First-principles data

r2SCAN+rVV10 run on bare Mo(110), MoCl5 adsorbed on a full inhibitor layer of trimethoxy(propyl)silane (bound by Si(nPr)(OMe)3 → SiC5H13O2* + CH2O* + ½ H2; 2.0 per nm²), 1.54 nm² cell (remark: the adsorbed precursor is ionized, so this holds only at about one per cell) finished: closest approach of the molecule's Cl to any inhibitor C atom = 3.07 Å, height of the precursor's Mo relative to the undisturbed layer's topmost non-H atom = 1.0 Å, net Bader charge of the adsorbed molecule = -0.87 e